rhombohedral Mg₂Zn₂S₃Se [R3m], Li substitutional on Zn (Li_Zn) (next to 4 S), 1 out of 8
functional: DFT-HSE06
calculated gap between filled and empty levels: 0.000 eV

tetragonal hafnium germanate (HfGeO₄) [P4/nbm], Y substitutional on Hf (Y_Hf), 1 out of 8
functional: DSH
calculated gap between filled and empty levels: 0.000 eV
net spin moment of the cell: 1 μB
largest spin moment on one atom: 0.058 μB

delafossite AgInO2 [R-3m], Zn substituting for In, 1 in 7
functional: B3PW91
calculated gap between filled and empty levels: 0.000 eV

orthorhombic Ag₃PSe₄ [Pmn2₁], Fe substitutional on Ag (Fe_Ag) (site 2 of 2), 1 out of 12
functional: DFT-HSE06
calculated gap between filled and empty levels: 0.509 eV
net spin moment of the cell: 3 μB
largest spin moment on one atom: 3.032 μB

rhombohedral Ga₇AlAs₇Sb [R3m], neutral Ga-on-As antisite defect (Ga_As) (site 5 of 7), 48-atom simulation cell
functional: DFT-PBEsol
remark: doubtful: the moment doesn't fit the electron count, so bands are partly filled on this k-mesh
calculated gap between filled and empty levels: 0.000 eV

trigonal In₄Ga₂Te₃Se₃ [P3m1], Bi substitutional on Te (Bi_Te) (site 3 of 3), 1 out of 9
functional: BLYP+D3
calculated gap between filled and empty levels: 0.000 eV

trigonal Ge₁₁Si [P31m], neutral missing Ge atom (v_Ge) (site 2 of 5), 72-atom simulation cell
functional: DFT-r2SCAN
calculated gap between filled and empty levels: 0.000 eV

rhombohedral SrB₂PbO₆ [R3̄], neutral missing O atom (v_O), 40-atom simulation cell
functional: DFT-HSE06
calculated gap between filled and empty levels: 2.469 eV

rhombohedral InAlAsSb [R3m], Pb substitutional on In (Pb_In) (next to 1 As and 3 Sb), 1 out of 8
functional: DFT (LDA)
calculated gap between filled and empty levels: 0.000 eV

rhombohedral Sr₂CuO₂Cl [R3̄m], F substitutional on O (F_O), 1 out of 8
functional: HISS
calculated gap between filled and empty levels: 1.742 eV
net spin moment of the cell: 1 μB
largest spin moment on one atom: 0.183 μB

cubic aluminum nitride [F4̄3m], Ni substitutional on Al (Ni_Al), 1 out of 27
functional: CAM-B3LYP
calculated gap between filled and empty levels: 5.788 eV
net spin moment of the cell: 3 μB
largest spin moment on one atom: 1.878 μB

triclinic Sn₃Ge₂Si₂ [P1]
functional: optPBE-vdW
calculated gap between filled and empty levels: 0.000 eV

tetragonal strontium molybdate, H substitutional on O (H_O), 12.5% H substitution
functional: HISS
calculated gap between filled and empty levels: 3.197 eV
net spin moment of the cell: 1 μB

orthorhombic tantalum niobium phosphide (Ta₃Nb₅P₈) [Amm2], neutral missing P atom (v_P) (site 3 of 6), 32-atom simulation cell
functional: DFT-HSE06
calculated gap between filled and empty levels: 0.000 eV

hexagonal potassium gold chloride (KAuCl₂) [P6₃/mmc], Te substitutional on Cl (Te_Cl), 1 out of 16
functional: DD-r²SCANH
calculated gap between filled and empty levels: 3.338 eV
net spin moment of the cell: 1 μB
largest spin moment on one atom: 0.588 μB

orthorhombic In₃AlAs₂Sb₂ [Fmm2], neutral missing In atom (v_In) (site 2 of 2), 32-atom simulation cell
functional: DFT-HSE06
calculated gap between filled and empty levels: 0.000 eV

tetragonal MgCu₂GeTe₄ [I4̄2m]
functional: AM05
calculated gap between filled and empty levels: 0.118 eV

trigonal W₄STe₇ [P3m1], neutral missing Te atom (v_Te) (site 7 of 7), 36-atom simulation cell
functional: DFT (LDA)
calculated gap between filled and empty levels: 0.025 eV

trigonal yttrium scandium copper oxide (YScCu₂O₄) [P3̄m1], Ni substitutional on Cu (Ni_Cu), 1 out of 8
functional: DFT-HSE06
calculated gap between filled and empty levels: 3.310 eV
net spin moment of the cell: 1 μB
largest spin moment on one atom: 0.985 μB

triclinic manganese chromium selenide (MnCr₂Se₄) [P1̄], neutral Se self-interstitial (Seᵢ), 28-atom simulation cell
functional: DFT-r2SCAN
calculated gap between filled and empty levels: 0.000 eV

orthorhombic InAlPSb [Pmm2], neutral missing In atom (v_In) (site 1 of 3), 24-atom simulation cell
functional: DFT-HSE06
calculated gap between filled and empty levels: 0.000 eV

trigonal scandium indium nitride (ScIn₅N₆) [P3m1], neutral missing In atom (v_In) (site 5 of 5), 36-atom simulation cell
functional: DFT-r2SCAN
calculated gap between filled and empty levels: 0.178 eV

cubic barium uranium manganese oxide (Ba₂UMnO₆) [Fm3̄m]
functional: HISS
calculated gap between filled and empty levels: 2.649 eV
largest spin moment on one atom: 4.121 μB

monoclinic indium tantalate, Co substitutional on Ta (Co_Ta), 1 out of 4
functional: vdW-DF2
calculated gap between filled and empty levels: 0.204 eV